Calculated properties

| crystal | space group | case | functional | length of lattice vector a [Å] | cell length b [Å] | lattice parameter c [Å] | mean dopant–neighbour distance over the 2 closest atoms [Å] | volumetric strain based on volume per atom [%] |
|---|---|---|---|---|---|---|---|---|
| silica | P1 | H incorporated on the O sublattice (site 3 of 8), sublattice concentration 1/32 | DFT (PBEsol) | 5.030 | 7.056 | 7.087 | 1.929 | 0.151 |